DFT results

Cadmium replacing gold (next to 4 Au, 6 Pd and 2 Sc) in Sc2Pd5Au5 (C2/m) (1 out of 15) was studied in PBEsol, where its DOS within ~0.4 eV of EF equals 0.322 states/eV per atom.
Within HSE06, a neutral B vacancy in In2AlBSb4 (P1) (32-atom cell) is found to have a DOS within ~0.4 eV of EF of 0.135 states/eV per atom.
Cesium replacing barium in Ba4SrB3N6 (Im-3m) (1 out of 8) was studied in LDA, where its DOS within ~0.4 eV of EF equals 0.390 states/eV per atom.
Within r2SCAN, gallium replacing lead in Pb2TaRuO6 (R-3) (1 out of 6) is found to have a DOS within ~0.4 eV of EF of 0.269 states/eV per atom, a spin polarisation in the vicinity of the Fermi level of -93.92 %, a net spin magnetisation per cell of 4 μ_B and a maximum site-projected spin moment of 0.896 μ_B.
Within PBEsol, the neutral tin self-interstitial in Ba2Mg4Sn3Sb (P-4m2) (40-atom supercell) (remark: doubtful) is found to have a DOS within ~0.4 eV of EF of 0.238 states/eV per atom.
Bismuth replacing tantalum (7-fold site) in Ta3B4 (Immm) (1 out of 15) was studied in HISS, where its DOS within ~0.4 eV of EF equals 0.221 states/eV per atom.
Within MS1, a neutral C interstitial in Ta2MoAlN2 (P4/nmm) (48-atom cell) is found to have a DOS within ~0.4 eV of EF of 0.318 states/eV per atom.
A neutral silver-on-copper antisite defect in Pd3AgCu2 (P4/mmm) (24-atom supercell) was studied in optB86b-vdW, where its DOS within ~0.4 eV of EF equals 1.023 states/eV per atom.